First-principles data

| Compound | Symmetry | Case | Theory | Surface energy [J m-2] |
|---|---|---|---|---|
| InGaSe2 | P4/mmm | (110) surface, 5.7 Å film | PET-MAD-S 1.6 (machine-learned potential) | 0.2 |
| AuCu3-type YSn3 | Pm-3m | (111) surface, 8.1 Å film | r2SCAN | 0.4 |
| (11-20) CuNiFe surface | P3m1 | thickness t = 6.2 Å | EAM (force field) | 1.8 |
| AgCuF4 | P21/c | (001) surface, 5.7 Å film | PET-MAD-S 1.6 (machine-learned potential) | 0.2 |
| (11-20) Cu2CaSrSb2 surface | P-3m1 | thickness t = 9.0 Å | PET-MAD-S 1.6 (machine-learned potential) | 0.9 |
| Nb2O5 | Pmmn | (010) surface, 19.3 Å film | PBEsol | 0.7 |
| (010) CrZr4N5 surface | Immm | thickness t = 6.8 Å | PET-OMat-S (machine-learned potential) | 1.1 |
| InGa2N3 | Imm2 | (010) surface, 5.0 Å film | PBE | 1.6 |